Simulation summary

Crystal & Case & Method & Remark & Orders of magnitude by which uptake on Cu(111) is faster than on SnO$_2$ at 150 °C & Orders of magnitude by which uptake on Cu(111) is faster than on SnO$_2$ at 250 °C & Orders of magnitude by which uptake on Cu(111) is faster than on SnO$_2$ at 350 °C \\
\hline
bare Cu(111) versus hydroxylated rutile SnO2(110), with 4.7 terminal OH and 4.7 bridging OH per nm² & initial uptake of (cyclopentadienyl)tris(dimethylamido)hafnium with no inhibitor, precursor partial pressure 10 Pa & transition-state theory on optB88-vdW//r²SCAN+rVV10 (no better than guessing on published processes) & r2SCAN+rVV10 missed its lab check on sticking probabilities; first steps on ideal surfaces, not a film's selectivity; this approach missed its lab check on selectivity; uptake on Cu(111) may be too high; uptake on SnO2 may be too high & -0.1 & -0.8 & -1.6 \\